DFT results

amorphous In-Ga-Zn oxide (In:Ga:Zn = 2:1:3), Zn atom (bonded to 4 O at 1.91 to 2.04 Å), defect-free, quenched sample 5 by HSE06 on r2SCAN geometries (remark: such values missed their lab check; a learned potential made the glass) => ⁶⁷Zn NMR quadrupolar coupling parameter C_Q -20.7 MHz
monoclinic zirconia [No. 14], Hf on the Zr site paired with Cl on the O site, charge 0, spin 1/2, on the O site with 3 Zr at a mean 2.09 Å, about C1 symmetry, nucleus: Zr with 7 O at 2.06 to 2.29 Å, 3.12 Å from the atom with the most spin by r2SCAN on HSE06 geometries => spin-up minus spin-down electron count in the atom's Voronoi cell 0.172 electrons
aqueous SiH2F-SiH3 + H2O reaction assisted by NH3 (Si–Si cleavage in a cluster model of silicon), plus 3 explicit H2O, etchant conc. 1 M, proceeding associatively by ωB97M-V/SMD//B3LYP-D4 (remark: this method missed its lab check) => E_el(product complex) − E_el(separated reactants) -146.0 kJ/mol
amorphous In-Ga-Zn oxide (In:Ga:Zn = 10:1:1), O atom (bonded to 3 In and 1 Ga; 3.05 Å from the defect) at an O vacancy holding one H (charge +1; as H on metal; the missing O was bonded to 2 Ga and 1 Zn; nearest metals Ga at 1.8 Å, Zn at 1.9 Å, Ga at 2.8 Å, Ga at 3.2 Å and In at 3.5 Å) by LAK on r2SCAN geometries (remark: such values missed their lab check; a learned potential made the glass) => electric quadrupole coupling constant C_Q of the O-17 nucleus 3.39 MHz
ferroelectric orthorhombic hafnium oxide, Y on the Hf site paired with F on the O site, charge -1, spin 1/2, on the O site with 3 Hf at a mean 2.10 Å, about C1 symmetry, nucleus: O with 3 Hf at 2.05 to 2.17 Å and 1 Y at 2.91 Å, 2.17 Å from the atom with the most spin by HSE06 (remark: this charge is never the stable one; the electron may be partly the host's own) => ¹⁷O A-tensor eigenvalue of smallest magnitude -7.09 MHz, intermediate-magnitude principal value of the ¹⁷O hyperfine tensor -7.36 MHz, largest-magnitude principal value of the ¹⁷O hyperfine tensor -24.1 MHz, core contribution to the ¹⁷O Fermi contact term 3.97 MHz
slab model of the monoclinic HfO2 (001) surface (P21/c, free-standing, 6 cation layers), (2×1) surface supercell, unpassivated, 2 Nd_Hf + 1 V_O per 53 Å², dopants in the central layers by LDA on r2SCAN+rVV10 geometries (remark: not checked against measurements; the doped film is only metastable) => E_sol, Nd from hexagonal Nd2O3, monoclinic HfO2 given off 0.892 eV per Nd, absolute change in vacuum-level offset upon doping 0.53 eV
bare RuAl(110), ordered monolayer of the phosphonic acid C12H11O3P (R-PO(OH)2 → RPO3H* + ½ H2, R = biphenyl-4-yl), 3.99 molecules per nm², 2 per cell by rev-vdW-DF2 (remark: r2SCAN+rVV10's magnetism here may be an artefact) => number of adsorbate–surface bonds averaged over the molecules 3 per molecule, average O(molecule)–Al(surface) bond distance 2.07 Å, average O(molecule)–Ru(surface) bond distance 2.26 Å
non-crystalline Ga-Zn oxide of metal composition Ga:Zn = 5:1, Ga atom (bonded to 4 O; 2.47 Å from the defect) at interstitial H (charge -1; as a hydroxyl; nearest metals Ga at 2.5 Å, Zn at 2.5 Å, Ga at 2.6 Å, Ga at 2.7 Å and Ga at 2.9 Å) by LAK on r2SCAN geometries (remark: such values missed their lab check; a learned potential made the glass; metals trap two of the electrons) => ⁷¹Ga quadrupolar coupling constant C_Q -26.5 MHz
amorphous 1:3:6 indium-gallium-zinc oxide, O atom (bonded to 2 Ga and 1 Zn; 2.06 Å from the defect) at an O vacancy (charge +2; the missing O was bonded to 1 In, 1 Ga and 2 Zn; nearest metals Ga at 2.2 Å, Zn at 2.2 Å, Zn at 2.3 Å, In at 2.5 Å and Zn at 2.9 Å) by r2SCAN (remark: not checked against measurements; a learned potential made the glass; without the cell's charged background, about 0.2 eV higher per unit of positive charge; with the core hole its sign may differ) => initial-state O 1s binding energy relative to the average for oxygen in the defect-free film 0.63 eV, initial-state contribution to the O 1s binding energy shift, referenced to the same atom with no defect present 0.62 eV
amorphous 2:3:1 indium-gallium-zinc oxide, 14 O atoms (those within 4 Å of the defect) at interstitial H (charge -1; as H on metal; nearest metals In at 1.9 Å, In at 2.0 Å, Ga at 2.7 Å, In at 3.1 Å and Zn at 3.2 Å) by r2SCAN (remark: not checked against measurements; a learned potential made the glass; usually not the lowest form at this charge; includes a lasting rearrangement of the glass; without the cell's charged background, about 0.2 eV higher per unit of positive charge) => average initial-state O 1s core-level binding energy shift relative to the same atoms in the defect-free structure -0.19 eV
gallium phosphide, Sb on the Ga site, spin magnetic moments of 1 and 0 μB in charge states +1 and 0, respectively by HSE06 => (0/+) donor level above the valence band 1.39 eV, (0/+) donor level below the conduction band 0.87 eV
short-circuited Ru/wz-AlN/Ru heterostructure with all layers (0001)-oriented, 8 cation planes thick, hcp Ru strained to fit the film, abrupt single-domain model, with 1/3 N added for each outermost cation at its top interface, polarized toward the top interface by RPBE on r2SCAN+rVV10 geometries (remark: not checked against measurements; sensitive to the k-mesh in the reference capacitor) => top-contact Schottky barrier for electrons minus that of the stoichiometric contact -0.20 eV